{"compound": "MgZnO2", "space_group": "P3m1", "method": "PBEsol+D3(BJ)", "remark": "doubtful: it includes the strain energy of another functional's geometry", "energy relative to the Cm phase [meV/atom]": 0.75}
{"compound": "carborundum", "space_group": "P-6m2, hexagonal", "method": "r²SCAN+D3(BJ)", "remark": "doubtful: it includes the strain energy of another functional's geometry", "energy relative to the Cm phase [meV/atom]": 1141}
{"compound": "ilmenite-type zinc tin trioxide", "method": "LDA+U", "remark": "doubtful: it includes the strain energy of another functional's geometry", "energy relative to the Cm phase [meV/atom]": -142.2}